V4MnMo3 (P4/mmm) (P4/mmm order with 33% unlike pairs) was studied in PET-OMat-S (machine-learned potential), where its relative energy E$_{rel}$ (reference: Im-3m ordering) equals -3.771 meV/atom.

Ni$_{3}$AgIn$_{4}$ (P4/mmm, No. 123) (P4/mmm order with 33% unlike pairs) was studied in LAK (remark: doubtful: it includes the strain energy of another functional's geometry), where its relative energy E$_{rel}$ (reference: Im-3m ordering) equals -33.84 meV/atom.